DFT results

formula & case & method & remark & core-level Xe 3d5/2 binding energy (from the vacuum level of the adsorbate-free surface, calibrated to one measured line) [eV] \\
\hline
fluorinated wurtzite ZnO(10-10) slab, 11.9 F per nm² & Xe atom (in FXe; bonded to F, and to O of the surface) of reacted XeF2 (split into FXe (on O) and F (on Zn)), adsorbed at an areal density of 0.75/nm² & PBEsol ΔSCF on r²SCAN+rVV10 geometries & its lab check passed, but had no case like this; the surface is metastable, as it has a lower form; other products may be lower; less sure, as electrons probably drifted into a level that the hole pulls down & 677.77 \\